Simulation summary

Compound & System & Functional & Remark & Log10 of the reverse rate constant in s⁻¹ (400 °C) \\
\hline
bare W(110) & reaction MoOF4 → MoOF3* + F* at a full inhibitor layer of acetic acid (bound by AcOH → C2H3O2* + ½ H2; 7.4 per nm²), 1.48 nm² cell, gas at 10 Pa & transition-state theory on optB88-vdW//r²SCAN+rVV10 & not checked against measurements; an unconfirmed saddle; each molecule is taken to wait as the bound ion; its electronic state is in doubt; the inhibitors move aside, over an unknown barrier; the top may be a constrained point on the way into the layer; with estimated vibrations & 0.9 \\